Calculated properties

a free-standing (112) film of 8 cation layers cut from tetragonal (P42/nmc) ZrO2, indexed on a 3.6 × 3.6 × 5.2 Å cell, with 4 H2O taken up on each face per 37 Å² cell; r²SCAN on r²SCAN+rVV10 geometries (remark: the same calculation in r2SCAN+rVV10 missed its lab check; the bare film is only metastable; it may have no barrier to the lower form; only metastable); ΔE_ads per H2O vs. the bare slab (exothermic if negative): -1.307 eV
rutile tin dioxide, point defect Si_{Sn}, charge 0, D2h symmetry, local vibrational mode: the 3rd highest of 3, in a phonon gap; PBEsol at r²SCAN's lattice (remark: its lab check passed, but had no case like this; may lie within the host's longitudinal optical band); wave number within the harmonic approximation: 393 cm^-1
Si0.5Ge0.5(100) with Si–OH and Ge–H on every dimer, alternating sides along the dimer row, O atom (in CO; bonded to C) of reacted CO (inserted into a surface Ge-Si bond), adsorbed at a surface density of 0.82 × 10¹⁴ per cm²; PBEsol ΔSCF on r²SCAN+rVV10 geometries (remark: not checked against measurements; one random arrangement of the alloy; other products may be lower; less sure, as electrons probably drifted into a level that the hole pulls down); O 1s core-level shift (CLS) from the line of O bound to C in gas-phase CO: -7.33 eV
the aqueous half-reaction [TiF2(OH)3(H2O)]⁻ + H⁺ + e⁻ ⇌ [TiF2(OH)2(H2O)2]⁻; r²SCAN-D4/SMD//B3LYP-D4 with 12 explicit outer waters (remark: the method's mean absolute error on like measurements is 0.30 V); standard half-cell reduction potential versus SHE: -0.74 V
low-density a-InGaZnO4 model with ρ = 5.53 g·cm⁻³, In atom (bonded to 6 O; 3.21 Å from the defect) at an O vacancy with one H 2.2 Å away (charge -1; as H on metal; the missing O was bonded to 2 In and 1 Ga; the metals nearest to the vacant site are In at 1.4 Å, In at 1.9 Å, Ga at 2.9 Å, Zn at 3.0 Å and Ga at 3.1 Å); r2SCAN meta-GGA (remark: such values missed their lab check, which had only other elements; a learned potential made the glass; it may ionize in a larger cell; metals trap two of the electrons, and in HSE06 such forms are almost never as stable as charge +1); quadrupole coupling constant C_Q of ¹¹⁵In: 265 MHz; EFG asymmetry parameter η: 0.74
initially bare GaAs(110), after adsorbing 3.0 H per nm², 1.35 nm² cell; r²SCAN+rVV10; initial mean Bader charge of surface As later bonded to 1 added H: -0.63 e; mean Bader charge of surface As bonded to 1 added H, after modification: -0.31 e; average initial length of the As–Ga back bonds left unbroken by the modification, for surface As atoms that bond to 1 added H: 2.435 Å; mean bond distance from surface As carrying 1 added H to its back-bonded Ga neighbours, intact bonds, after modification: 2.462 Å
a-In–Ga–Zn–O with cation ratio In:Ga:Zn = 1:1:4, Zn atom (bonded to 4 O; 3.16 Å from the defect) at interstitial H (charge +1; as a hydroxyl; nearest metals Zn at 2.4 Å, Zn at 2.4 Å, Zn at 2.5 Å, Zn at 2.7 Å and In at 2.7 Å); LAK on r²SCAN geometries (remark: such values missed their lab check; a learned potential made the glass); electric quadrupole interaction constant C_Q(⁶⁷Zn): -25.6 MHz
ZnTe [F-43m], Pb on Zn's site; r²SCAN+rVV10 with HSE06 band edges (remark: such peaks were too low in GaN); PL band maximum ħω_max for radiative capture of a CBM electron in charge state +1: 1.44 eV
bare Pt(111), Cl atom (in Cl2Si; bonded to Si; one of 2 alike) of reacted SiH2Cl2 (split into Cl2Si (on Pt) and 2 × H (on Pt)), coverage 0.94 per nm²; r²SCAN on r²SCAN+rVV10 geometries (remark: other products may be lower); Cl Bader charge (ground state): -0.71 e; QTAIM charge of Cl in the presence of the core hole, including the hole's charge: -0.04 e; change in adsorbate Bader electron population from the ground state to the core-hole state (overestimates electron transfer): 0.66
one NH3 molecule on a suspended 1H-MoS2 monolayer with a MoS₆ vacancy (one Mo plus its six S neighbours); HSE06-D3(BJ) on r²SCAN+rVV10 geometries (remark: r2SCAN+rVV10 missed its lab check on the few such cases measured; the empty opening is metastable; the gas bonds to the opening on its way, and may stay there; the molecule can also react with the sheet; partly strain, at r2SCAN+rVV10's lattice constant; only a gas that has settled in a well meets a barrier); permeation transition-state energy relative to the gas phase: -1.16 eV
amorphous oxide of Ga and Zn in the atomic ratio 1:5, O atom (bonded to 1 Ga and 2 Zn at 1.83 to 2.01 Å), no defects, quench #5; HSE06 on r²SCAN geometries (remark: such values missed their lab check; a learned potential made the glass); ¹⁷O QCC (C_Q): 3.00 MHz
3C-silicon carbide, B_{C}-B_{Si} complex, 3C polytype, charge -1, C3v symmetry, local vibrational mode: the 2nd highest of 2, 2-fold degenerate, in a phonon gap; RPBE at r²SCAN's lattice (remark: its lab check passed, but had no case like this); wave number within the harmonic approximation: 720 cm^-1
clean TiO2 anatase (101), reaction MoO2Cl2 → MoO2Cl* + Cl* (dissociative adsorption), in-plane supercell area 1.16 nm²; RPBE//r²SCAN+rVV10 (remark: not checked against measurements); reactant adsorption energy (negative if bound): 0.15 eV
theta-aluminum oxide, diffusion of interstitial Ni, path: the lowest for long-range travel along one line, charge +2; HSE06 hybrid DFT (remark: a rival form or path lies close; the supercell may bias an open shell's anisotropy; not checked against measurements); rate of change of the diffusion barrier with equibiaxial tensile strain in the (001) plane: -156 meV/%; dE_m/dε (uniaxial stress ∥ [100], tensile ε > 0): -30 meV/%
single In adatom at a close-packed step on the Ni(100) surface; RPBE; dNN(Ni) at the step foot: 2.66 Å; Bader partial charge at the base of the step: 0.37 e; magnitude of the Hirshfeld spin moment at the step's foot: 0.08 Bohr magnetons
Ti replacing Ni at the Σ5 (210) symmetric tilt boundary about [001] in fluorite-structured NiSi2, one solute per 1.30 nm² of boundary area; RPBE (remark: not checked against measurements; the cut leaves faces that lie above the crystal's plain ones); free-surface minus interface segregation energy per solute atom (Rice-Wang, negative = embrittling), with the solute at its as-cleaved surface site: 0.26 eV
dissociation step N2H4(ad) → 2 NH2(ad) on Mo(321) initially covered with 1.8 × 10¹⁴ acac per cm², 1.67 nm² cell, acac: acetylacetonate; r²SCAN+rVV10//rev-vdW-DF2 (remark: the same calculation in rev-vdW-DF2 missed its lab check on clean surfaces' barriers; the layer has a lower arrangement that the search missed); reaction barrier measured from the adsorbed reactant: 0.17 eV; transition-state energy relative to the separately adsorbed products: 3.93 eV
substitutionally Hf-doped MgZnO2 (Pmc21, 6.25% of Mg sites, 1.3×10²¹ cm⁻³), ordered alloy, periodic dopants in charge state q = 0, undoped lattice parameters from r2SCAN; r2SCAN meta-GGA (remark: the same calculation in HSE06 missed its lab check); SOC-induced change in the optical effective mass (undoped host, rigid-band approximation, same electron concentration): 0.0 %
CH overlayer on Ir(100), slab cell with a surface area of 1.19 nm²; optB88-vdW//rev-vdW-DF2; mean formation energy per adsorbate at 10.1 per nm², against CH4(g) and H2(g): 0.79 eV; mean formation energy per adsorbate at 11.8 per nm², against CH4(g) and H2(g): 0.96 eV; mean formation energy per adsorbate at 13.4 per nm², against CH4(g) and H2(g): 1.11 eV
hexagonal La2O3 [P-3m1], Ge on La's site next to Y on La's site, charge 0, spin 1/2, about Cs symmetry, nucleus: La with 7 O at 2.37 to 2.83 Å, 3.87 Å from the atom with the most spin, mean of 2 alike; PBEsol on HSE06 geometries (remark: this charge is never the stable one); spin density integrated over the atom's Voronoi cell: 0.007 electrons
C-type yttria, Zr_{Y}-H_{i} complex, q = 0, Y site (6 × O, 2.28 Å); r2SCAN meta-GGA (remark: such values missed their lab check); O 1s EB(defective) − EB(pristine) in the initial-state picture for an atom 3.6 Å from the defect centre: 0.36 eV; O 1s EB(defective) − EB(pristine) in the initial-state picture for an atom 3.8 Å from the defect centre: -0.18 eV; O 1s EB(defective) − EB(pristine) in the initial-state picture for an atom 4.1 Å from the defect centre: -0.22 eV; O 1s EB(defective) − EB(pristine) in the initial-state picture for an atom 4.2 Å from the defect centre: 0.37 eV
wurtzite gallium nitride, point defect Rh_{i}, charge 0, spin 1/2, about C1 symmetry, nucleus: Rh with 3 N at 1.92 to 2.29 Å and 5 Ga at 2.21 to 2.62 Å, part of the defect and with the most spin; HSE06 hybrid DFT (remark: transition-metal guests' couplings missed their lab check; the orbital term is left out, and may be large); smallest-magnitude principal value of the ¹⁰³Rh hyperfine tensor: 16.2 MHz; second-largest-magnitude principal value of the ¹⁰³Rh hyperfine tensor: 21.9 MHz; ¹⁰³Rh principal hyperfine coupling of largest magnitude: 78.5 MHz; A_iso,cp(¹⁰³Rh): 11.5 MHz
Zn-substituted AlAs (F-43m, 1.56% Zn occupancy on the Al site, 3.4×10²⁰ cm⁻³), periodic neutral impurities, r2SCAN lattice of the undoped host, spin-orbit coupling neglected; LAK on r²SCAN geometries (remark: not checked against measurements); distance of the Fermi level below the top of the valence band when as many holes are added to the undoped host's rigid bands: 0.092 eV; density of states at the Fermi energy for a rigid-band model of the pristine host with equal hole density: 5.5e+21 per eV per cm³
hexagonal hafnium diboride (HfB2) [P6/mmm], diffusion of interstitial N; r²SCAN+rVV10 on rescaled r²SCAN geometries (remark: not checked against measurements; a lower path may have been missed); activation barrier for 3D migration neglecting zero-point vibrational energy: 1.45 eV; ZPE-corrected 3D migration barrier (ZPE from r2SCAN): 1.43 eV